| crystal | space group | system | method | C-induced change in net cell magnetic moment (one atom added) [μB] |
|---|---|---|---|---|
| CaLaPd6 | P4/mmm | C interstitial defect (C_i) | BEEF-vdW | 0.00 |